{"compound": "tetragonal V₃Cu₂", "space_group": "I4/mmm", "method": "HSE12s", "calculated band gap [eV]": 0.00}
{"compound": "orthorhombic Cd₂ZrO₄", "space_group": "Imma", "method": "HSE06", "calculated band gap [eV]": 2.98}
{"compound": "rhombohedral Na₃Ag₃Sb₂", "space_group": "R3̄m", "system": "+2% axial strain in the [0001] direction", "method": "rev-vdW-DF2", "volume [Å³/atom]": 26.4}
{"compound": "monoclinic HfSTe", "space_group": "C2/m", "method": "r2SCAN", "density of states within about 0.2 eV of the Fermi level [states/eV per atom]": 0.108}